Simulation summary

[r2SCAN+rVV10] Sn3Se2 [I4/mmm]: D_calc = 6.307 g/cc, avg. NN distance r_NN = 2.939 angstrom, a-axis length = 4.069 angstrom, c = 16.35 angstrom, average distance from the Sn site to the atoms in its nearest-neighbour shell = 3.341 angstrom